CCSD(T)//ωB97X-D3(BJ) gives the reaction SnF3I(g) → SnF2I(g) + F(g) (remark: not checked against measurements) a bond dissociation energy at 0 K of 4.65 eV.

r²SCAN+rVV10 gives one He atom in amorphous AlN (at one cell's bottleneck, in a ring of 4 Al and 4 N atoms, centred 1.69 Å from the nearest atom of the undisturbed glass, closest contact He to Al 1.80 Å) (remark: not checked against measurements; a learned potential made the glass; bonds of the glass change; counted from a lower form of the glass) an activation energy for permeation, from the gas phase to the top of the easiest path through the glass of 2.40 eV, an energy barrier for diffusion along the easiest path through the glass (highest point minus lowest-energy site) of 1.86 eV and a permeation-barrier zero-point correction ΔE_ZPE of 0.10 eV.

r2SCAN predicts that an O atom (neighbours Ga at 1.80 Å (which has 3 O), Ga at 1.91 Å (5 O), In at 2.28 Å (6 O); 2.0 Å from the defect) at an O vacancy (charge +1; the missing O was bonded to 3 Ga; nearest metals Ga at 1.7 Å, Ga at 1.9 Å, Ga at 2.2 Å, Ga at 3.4 Å and Ga at 3.5 Å) in amorphous In-Ga oxide (In:Ga = 1:5) (remark: not checked against measurements; a learned potential made the glass; this form is never the stable one in HSE06) has a ¹⁷O a_iso of -39.6 MHz, a ¹⁷O HFC tensor principal value of least magnitude of -25.9 MHz, a ¹⁷O HFC tensor principal value of intermediate magnitude of -26.4 MHz and an oxygen-17 principal hyperfine parameter A of largest magnitude of -66.5 MHz.

r2SCAN gives C on O's site in beta-Ga2O3 (space group C2/m) (on the O site with 3 Ga neighbours at a mean 1.87 Å, net spin 0 μB at charge 0 and 1 μB at charge -1) (remark: other motions may carry the capture; one vibration describes it poorly; the host also self-traps holes; from an extrapolated curve; such barriers missed their lab check, and real ones can be far lower) a Marcus-theory energy barrier to hole capture, initial charge -1 of 0.07 eV.

rev-vdW-DF2 predicts that the reaction H2O* + O* → 2 OH* on Ni-terminated δ-Ni2Si(100) (axes b < a < c) (remark: this method missed its lab check) has an activation barrier with respect to the separately adsorbed reactants of 0.33 eV.

LAK + Landauer transport predicts that the (11-20) twin grain boundary in WC-structured TaN (remark: the same calculation in r2SCAN missed its lab check on pure metals' clean boundaries; sensitive to the cell, as the crystal has few channels) has a specific resistance of 312 fΩ m², a mean electron reflection probability of 90.0 % and a Landauer conductance per unit area of 0.002882 ×10¹⁵ S/m².

r²SCAN+rVV10 gives the reaction Si-Si + HF → Si-F + H-Si of one molecule with one Si-Si bond in Si-rich a-SiN:H with 13 at.% H (Si52N56H16 model) (at one 2.41 Å bond picked as typical, with the attacked Si bonded to 1 H, 2 N and 1 Si, and the leaving Si to 3 N and 1 Si at angles of 107°, 110° and 111° to the bond) (remark: this method missed its lab check on reaction energies; the glass is a bond-switching model) a reaction energy ΔE referenced to the isolated molecule and the bare glass, negative if favorable of -1.01 eV.

r²SCAN+rVV10 on rescaled rev-vdW-DF2 geometries predicts that inward diffusion of O at the Ru(0001) surface (1.7 O atoms/nm², from its most stable site on the surface to that up to 2.15 Å deep) has an energy barrier for the entire pathway, neglecting zero-point vibrational energy of 4.14 eV.

r²SCAN on HSE06 geometries predicts that a defect pair of a substitutional Al dopant and Cr in an interstitial position in Si (charge +1, spin 2, about Cs symmetry, nucleus: Si with 4 Si at 2.33 to 2.36 Å, 4.88 Å from the atom with the most spin) has an integrated spin magnetization in the atom's Voronoi volume of 0.018 electrons.

ωB97M-V/C-PCM//B3LYP-D4 gives the aqueous cleavage of the Si-F bond of Si(OSiH3)3-F (a cluster model of fluorinated SiO2) by water (helped by F⁻) (3 further explicit waters, etchant at 1 mol/L, associative path) (remark: this method missed its lab check) a relative Gibbs energy of the post-reaction complex (25 °C, separated reactants as zero) of 22.1 kJ/mol.

rev-vdW-DF2//r²SCAN+rVV10 gives the reaction OH* + BuSH → SBu* + H2O (BuSH = butanethiol) on disordered RuO2 layer on Ru(0001), with 3.8 OH per nm² (a model of ruthenium's native oxide) (1.57 nm² cell) (remark: not checked against measurements; its electronic state is in doubt; one patch of a glass that a learned potential made) a reaction energy to the adsorbed products, relative to the separated reactants of -1.74 eV.

RPBE on rescaled r²SCAN geometries gives a free-standing 0.43 nm thick (112) film of TaP (space group I41md) (4 atomic layers, unlike faces with the top one Ta-terminated, 300 K, current along [11-1]) (remark: not checked against measurements; very sensitive to the Fermi level) a ballistic Landauer conductance per unit width at μ − E_F = -0.2 eV of 3.31 G₀/nm, a ballistic Landauer conductance per unit width at μ − E_F = -0.1 eV of 1.31 G₀/nm, a ballistic Landauer conductance per unit width at μ − E_F = +0.1 eV of 1.35 G₀/nm and a ballistic Landauer conductance per unit width at μ − E_F = +0.2 eV of 2.53 G₀/nm.

HSE06 predicts that B4Nb3 (space group Immm, #71) (r2SCAN structure, axes a < b < c) has an average carrier speed at the Fermi level of 8.18 ×10⁵ m/s.

scalar-relativistic ωB97M-V predicts that an isolated pair of neutral Ni and Ru atoms (lowest electronic state found, relative to the separate atoms) (remark: not checked against measurements) has an interaction potential at an internuclear distance of 1.3 Å of 23.68 eV, an interaction potential at an internuclear distance of 1.4 Å of 13.71 eV, an interaction potential at an internuclear distance of 1.5 Å of 7.689 eV, an interaction potential at an internuclear distance of 1.6 Å of 4.082 eV, an interaction potential at an internuclear distance of 1.8 Å of -0.024 eV and an interaction potential at an internuclear distance of 2 Å of -1.268 eV.

harmonic transition-state theory on rev-vdW-DF2 predicts that *Al(CH3)2ClF → *Al(CH3)2F + *Cl on Al3Ti(110) (Al-terminated) (remark: this method missed its lab check on barriers) has a 200 °C forward rate constant, log10(k/s⁻¹) of 7.4, a 300 °C forward rate constant, log10(k/s⁻¹) of 8.3, a 400 °C forward rate constant, log10(k/s⁻¹) of 8.9 and a log10 of the reverse rate constant in s⁻¹ at 300 °C, per site at unit coverages of 9.6.

r²SCAN+rVV10//rev-vdW-DF2 predicts that the conversion of adsorbed N2H4 and adsorbed chlorine into adsorbed NH2NH and adsorbed HCl on Rh(211) (remark: the same calculation in rev-vdW-DF2 missed its lab check; freeing the products takes more than this barrier; the slab's lower magnetic state isn't used; a reactant or product has no intact minimum) has an activation barrier with respect to the separately adsorbed reactants of 1.84 eV.

CCSD(T)//PBE0-D3(BJ) predicts that the gas-phase reaction SiH3(nPr) → SiH3 + nPr has a bond strength as the dissociation enthalpy at T = 298 K of 353.5 kJ/mol.

r2SCAN gives an O atom (bonded to 2 Ga and 1 Zn; to 2 Ga and 2 Zn without the defect; 3.65 Å from the defect) at an O vacancy holding two H (charge +2; as one H on metal and a hydroxyl; the missing O was bonded to 3 Ga; nearest metals Ga at 1.6 Å, Ga at 2.1 Å, Ga at 2.7 Å, Ga at 2.9 Å and In at 3.4 Å) in non-crystalline InGaZnO4 formed by cooling at 3 kelvin per picosecond (remark: not checked against measurements; a learned potential made the glass; includes a lasting rearrangement of the glass; without the cell's charged background, about 0.2 eV higher per unit of positive charge; with the core hole its sign may differ) an O 1s binding energy shift in the initial-state approximation, relative to the O mean in the pristine film of 0.51 eV and an initial-state chemical shift of the O 1s XPS binding energy from the same atom's defect-free value of -0.21 eV.

PBE0-D3(BJ) predicts that the gas-phase reaction AlMe2(nPr) → AlHMe2 + propene (remark: the same calculation in ωB97M-V missed its lab check; the saddle lies below the separated products) has a one-step enthalpy of the transition state relative to the reactants at 298 K of 109.4 kJ/mol and a Δ‡S (one step, 298 K, 1 bar) of -24 J/(mol K).

r²SCAN-D4//ωB97X-D3(BJ) gives the gas-phase reaction Hf(N(CH3)2)4 + cyclo[CH2SiH2CH2SiH2] → Hf(CH2SiH2CH2SiH2N(CH3)2)(N(CH3)2)3 (second reactant: a molecular model of a carbosilane ring of two Si; surface modeled: a low-k organosilicate) (remark: not checked against measurements; another of the model's groups binds in the highest saddle, which may lie too low) a Δ‡H at 298 K (singlet PES, referenced to separated reactants) of 28.5 kJ/mol.

BEEF-vdW on rescaled rev-vdW-DF2 geometries predicts that Ga in place of one Rh atom 0.5 Å below the Si-terminated MnP-type RhSi(011) surface (axes b < a < c, Ga relaxes off the site) (remark: the same calculation in rev-vdW-DF2 missed its lab check on pure metals) has a reaction energy of Ga-for-Rh substitution by GaH3 gas, with 3/2 H2(g) and solid Rh as by-products of 0.07 eV.

rev-vdW-DF2 gives SiCl3F adsorbed on the Si-terminated (10-11) surface of hexagonal MoSi2 (remark: this method missed its lab check on binding energies) a harmonic Gibbs free energy of adsorption at 10 Pa and 200 °C of 0.80 eV, a harmonic Gibbs free energy of adsorption at 10 Pa and 300 °C of 1.04 eV and a harmonic Gibbs free energy of adsorption at 10 Pa and 400 °C of 1.27 eV.

PBE0-D3(BJ)/SMD//B3LYP-D4 with 12 explicit outer waters gives the aqueous equilibrium [SbF2(OH)4]⁻ + HF ⇌ [SbF3(OH)3]⁻ + H2O (remark: not checked against measurements, and ωB97M-V/SMD's mean absolute error on binding constants is 1.8 log units) a log K at 25 °C of 3.1.

r²SCAN+rVV10 predicts that tetragonal (P42/nmc) Hf0.5Zr0.5O2 co-doped with 6.25 at.% Sc and 6.25 at.% Ta (cation basis) (stress-free, one quasi-random Hf14Zr14Sc2Ta2O64 cell) has a mass density of 8.215 g/cm³ and an ω_eff of the polar phonons of 180 1/cm.